First-principles data

| compound | symmetry | functional | remark | electron effective mass m* [m0] |
|---|---|---|---|---|
| LuNbO<sub>4</sub> | P-4m2 | revTPSS | doubtful | 0.60 |
| MgZn<sub>2</sub>S<sub>2</sub>Te | Imm2 | PBEsol+D3 | - | 0.16 |
| TaBiV<sub>2</sub>O<sub>10</sub> | P4 | DFT (PBE) | - | 1.16 |
| Ga<sub>7</sub>AlP<sub>3</sub>As<sub>5</sub> | Cm | DFT (PBE) | - | 0.05 |
| Ag<sub>3</sub>YBr<sub>6</sub> | Fm-3m | DFT (r2SCAN) | - | 0.37 |
| SrPbZr<sub>2</sub>O<sub>6</sub> | Pmm2 | DFT (PBE) | doubtful | 1.24 |
| BaSr3F8 | Pm-3m | DFT (LDA) | - | 0.51 |
| GeSi<sub>3</sub>O<sub>8</sub> | C2 | PBEsol+U | - | 0.69 |